Task: estimate the PBEsol result for Sb substituting for Si in YRu2Si2 (I4/mmm) (1 in 10).
Answer: energy of substitution 1.35 eV

Task: estimate the vdW-DF-cx result for a carbon-on-nitrogen substitution (next to 3 Al and 1 Sc) in scandium gallium aluminum nitride (ScGaAl2N4) (Pm) (+3% biaxial strain in the (010) plane ({11-20} of the parent hexagonal lattice), 1 in 16 substituted) (remark: doubtful: it includes the strain energy of another functional's geometry).
Answer: energy of substitution 4.59 eV

Q: What does r2SCAN give for Ga substituting for In in chalcopyrite LiInTe2 (I-42d) (1 in 8)?
A: The energy of substitution is 0.19 eV.

Q: What does r²SCAN+D3(BJ) give for an oxygen-on-nitrogen substitution in w-BN (1 of 18 replaced) (remark: doubtful: it includes the strain energy of another functional's geometry)?
A: The energy of substitution is 3.51 eV.

Q: What does PBEsol give for Ba substituting for La in LiLaSb2 (P4/nmm) (1 in 8)?
A: The energy of substitution is 1.25 eV.

Task: estimate the LDA result for an antimony-on-silicon substitution (next to 2 Co and 2 Ni) in cobalt nickel silicide (CoNi2Si6) (Immm) (1 of 24 replaced) (remark: doubtful: it includes the strain energy of another functional's geometry).
Answer: energy of substitution 2.25 eV

Q: What does LDA give for a tantalum-on-titanium substitution in titanium niobium boride (TiNbB2) (Amm2) (1 of 7 replaced) (remark: doubtful: it includes the strain energy of another functional's geometry)?
A: The energy of substitution is -0.04 eV.

Q: What does PBEsol give for an indium-on-zinc substitution in yttrium zinc gallium oxide (YZnGaO4) (R3m) (1 of 4 replaced)?
A: The energy of substitution is 0.95 eV.

Task: estimate the LDA result for a silicon-on-phosphorus substitution (site 1 of 2) in Pb2Ti2P3F3 (P2/m) (1 of 9 replaced).
Answer: energy of substitution 1.16 eV

Q: What does r2SCAN give for Ba substituting for Rb in Cs3RbF4 (Pm-3m) (1 in 4)?
A: The energy of substitution is 0.41 eV.

Q: What does PBE+D3(BJ) give for a fluorine-on-oxygen substitution (4-fold site) in hexagonal La2O3 (1 of 18 replaced) (remark: doubtful: it includes the strain energy of another functional's geometry)?
A: The energy of substitution is 1.03 eV.

Q: What does vdW-DF-C09 give for a tantalum-on-titanium substitution (site 1 of 2) in TiSiC2 (P3m1) (1 of 8 replaced) (remark: doubtful: it includes the strain energy of another functional's geometry)?
A: The energy of substitution is 0.57 eV.

Task: estimate the PET-OMat-S+D3(BJ) (machine-learned potential) result for a cadmium-on-gold substitution in Rb-Au compound RbAu (Pm-3m) (1 of 16 replaced).
Answer: energy of substitution 0.46 eV

Task: estimate the PET-MAD-S 1.6 (machine-learned potential) result for an arsenic-on-antimony substitution in gold antimonide (Au5Sb) (R32) (1 of 4 replaced).
Answer: energy of substitution 0.35 eV

Task: estimate the PBEsol result for an indium-on-aluminum substitution in hafnium tantalum aluminum carbide (HfTaAlC) (P-3m1) (1 of 8 replaced) (remark: doubtful: it includes the strain energy of another functional's geometry).
Answer: energy of substitution 0.23 eV

Q: What does PBEsol give for Sn substituting for In in InN (F-43m) (1 in 16) (remark: doubtful)?
A: The energy of substitution is -0.10 eV.

Q: What does PBE give for a lithium-on-copper substitution in W-Cu-Al compound WCuAl4 (Cmme) (1 of 6 replaced) (remark: doubtful: it includes the strain energy of another functional's geometry)?
A: The energy of substitution is 0.36 eV.

Task: estimate the LDA result for a gallium-on-tin substitution (next to 4 Ge) in Sn2SiGe3 (P3m1) (1 of 8 replaced) (remark: doubtful: it includes the strain energy of another functional's geometry).
Answer: energy of substitution -0.16 eV

Q: What does PBEsol give for Y substituting for Zr in HfZrO4 (Cmmm) (1 in 4)?
A: The energy of substitution is 2.42 eV.

Q: What does r2SCAN give for a sulfur-on-germanium substitution (next to 1 Ge and 3 Sn) in SnSi2Ge3 (P3m1) (1 of 12 replaced) (remark: doubtful: it includes the strain energy of another functional's geometry)?
A: The energy of substitution is 0.55 eV.

Q: What does MACE-MPA-0+D3(BJ) (machine-learned potential) give for an oxygen-on-nitrogen substitution in Ca2NCl (R-3m) (1 of 7 replaced)?
A: The energy of substitution is -3.41 eV.

Task: estimate the r2SCAN result for a bromine-on-selenium substitution (next to 1 Hg and 3 Mg) in mercury magnesium selenide (HgMgSe2) (P63mc) (1 of 16 replaced).
Answer: energy of substitution 0.37 eV

Task: estimate the PBEsol result for a zinc-on-aluminum substitution (site 2 of 3) in Ru-Cu-Al compound Ru8CuAl7 (I4/mmm) (1 of 14 replaced).
Answer: energy of substitution 1.66 eV

Q: What does MACE-MPA-0 (machine-learned potential) give for a zinc-on-cobalt substitution in cobalt nickel silicide (Co2NiSi6) (P-3m1) (1 of 8 replaced)?
A: The energy of substitution is 3.43 eV.